DFT results

| Formula | Symmetry | System | Method | Remark | Result | experimental value |
|---|---|---|---|---|---|---|
| GaAlB3N5 | R3m | at 20 GPa | r2SCAN meta-GGA | - | average volume per atom 7.4 Å3/atom | - |
| full-Heusler Co2FeAl | - | biaxial ε∥ = -2%, (001) plane | HISS | - | net spin moment 1.33 μ_B/atom | unstrained Co2FeAl (Fm-3m): saturation moment per atom 1.32 μB (low temperature compared to Tc, SQUID magnetometry) |
| Se4I4BrCl3 | P1 | - | r2SCAN+D3(BJ) | - | average volume per atom 36.8 Å3/atom | - |
| LaPdO4 | P-1 | - | HSE06 hybrid DFT | - | average volume per atom 14.2 Å3/atom | - |
| Hg3Ga3Te2SeI3 | P31m | - | r2SCAN+D3(BJ) | - | E_f -0.47 eV atom⁻¹ | - |
| Al3As2Bi | Imm2 | on the lattice of Al3As2Sb | MACE-MPA-0+D3(BJ) (machine-learned potential) | without LO-TO splitting | maximum zone-center phonon frequency (no LO-TO splitting) 365 cm⁻¹ | - |
| Zn3Se2Te | P3m1 | - | r2SCAN meta-GGA | - | lowest optical phonon frequency at Γ (imaginary shown as negative) 43.52 cm⁻¹; average κL at 300 K 11.91 W/m-K; 300 K lattice thermal conductivity (LTC) transverse to the c axis 12.33 W/m-K; κL along the c axis at 300 K 11.07 W/m-K; average lattice thermal conductivity of the isotopically pure crystal at 300 K 12.49 W/m-K | - |
| Y2ScAlN4 | R3m | - | PET-OMAD-S (machine-learned potential) | - | E_f -1.66 eV atom⁻¹ | - |